First-principles data

| crystal | symmetry | case | method | frequency ω at which the normalized cumulative κ_L reaches 50% [cm-1] | frequency ω at which the normalized cumulative κ_L reaches 90% [cm-1] |
|---|---|---|---|---|---|
| Ba3Mn2O6 | I4/mmm | at 300 K | r²SCAN+U | 61 | 257 |